enargite-type Cu<sub>3</sub>SbS<sub>4</sub>, Ge<sub>Cu</sub> center (site 2 of 2), 1 of 12 replaced by DFT (r2SCAN) => lattice constant a 7.536 Å, lattice constant b 6.632 Å, lattice constant c 6.329 Å, mean distance from the doped site to its 4 nearest neighbours 2.257 Å, change in volume per atom 2.063 %
triiron aluminide in P4/mmm, Co<sub>Fe</sub> center (next to 4 Al and 10 Fe), 1 of 24 replaced by DFT-PBEsol => lattice constant a 2.905 Å, lattice constant c 5.417 Å, mean distance from the doped site to its 14 nearest neighbours 2.619 Å, change in volume per atom -1.021 %
Sb<sub>2</sub>Se<sub>2</sub>Te in R3m, Fe<sub>Sb</sub> center (next to 3 Se and 3 Te), 1 of 14 replaced by r²SCAN+rVV10 => lattice constant a 4.097 Å, lattice constant c 29.66 Å, mean distance from the doped site to its 6 nearest neighbours 2.734 Å, change in volume per atom -1.197 %
AlTaTi<sub>2</sub>C<sub>2</sub> in P-3m1, P<sub>C</sub> center (next to 3 Ta and 3 Ti), 1 of 16 replaced by DFT (r2SCAN) => lattice constant a 3.095 Å, lattice constant c 18.85 Å, mean distance from the doped site to its 6 nearest neighbours 2.315 Å, change in volume per atom 1.777 %
iron trigallide in P4<sub>2</sub>/mnm, Te<sub>Ga</sub> center (3-fold site), 1 of 24 replaced by DFT (r2SCAN) (remark: doubtful) => lattice constant a 6.227 Å, lattice constant c 6.523 Å, mean distance from the doped site to its 3 nearest neighbours 2.548 Å, change in volume per atom 1.782 %
ordered LiCl<sub>0.5</sub>Br<sub>0.5</sub> in I-42d, Te<sub>Cl</sub> center, 1 of 8 replaced by DFT (r2SCAN) => lattice constant a 5.651 Å, lattice constant c 11.59 Å, mean distance from the doped site to its 4 nearest neighbours 2.742 Å, change in volume per atom 3.211 %
Ru<sub>2</sub>Ca<sub>2</sub>O<sub>7</sub> in I4<sub>1</sub>/amd, Zn<sub>Ru</sub> center, 1 of 8 replaced by DFT (r2SCAN) => lattice constant a 7.194 Å, lattice constant c 10.16 Å, mean distance from the doped site to its 6 nearest neighbours 2.019 Å, change in volume per atom 0.221 %
HgAg<sub>2</sub>SiS<sub>2</sub>Se<sub>2</sub> in C2, Sb<sub>Se</sub> center, 1 of 8 replaced by DFT (r2SCAN) => lattice constant a 12.99 Å, lattice constant b 5.719 Å, lattice constant c 5.758 Å, mean distance from the doped site to its nearest neighbour 2.564 Å, change in volume per atom 0.926 %
Ti3ZnC2 in P63/mmc, Zr substituting for Ti (3-fold site), 1 in 24 by DFT (r2SCAN) => lattice constant a 3.077 Å, lattice constant c 18.56 Å, mean distance from the doped site to its 3 nearest neighbours 2.222 Å, change in volume per atom 0.978 %
Pd<sub>9</sub>ZrCa<sub>2</sub> in P4/mmm, Pt<sub>Pd</sub> center (site 3 of 4), 1 of 18 replaced by DFT (r2SCAN) => lattice constant a 4.057 Å, lattice constant c 12.19 Å, mean distance from the doped site to its 12 nearest neighbours 2.895 Å, change in volume per atom -0.088 %
Ga<sub>7</sub>PAs<sub>2</sub>Sb<sub>4</sub> in Imm2, S<sub>As</sub> center (site 2 of 2), 1 of 4 replaced by DFT (r2SCAN) => lattice constant a 4.231 Å, lattice constant b 4.199 Å, lattice constant c 40.52 Å, mean distance from the doped site to its 4 nearest neighbours 2.496 Å, change in volume per atom -0.028 %
wurtzite ZnSe in P63mc, Ta substituting for Zn, 1 in 24 by DFT (r2SCAN) => lattice constant a 4.019 Å, lattice constant c 6.584 Å, mean distance from the doped site to its 4 nearest neighbours 2.551 Å, change in volume per atom 1.182 %